DFT results

[PET-MAD-S 1.6 (machine-learned potential)] Al3CuLa3Ge2 (P-62m): C44 = 53.70 GPa, Poisson's ratio (Hill) = 0.328, longitudinal sound velocity vl (polycrystalline) = 4.199 km s⁻¹, polycrystalline transverse sound velocity = 2.125 km s⁻¹, elastic-constant Debye temperature TD = 250.6 K